* Mg5Pb (space group P-62m): GGA-PBEsol volume 23.4 Å³ per atom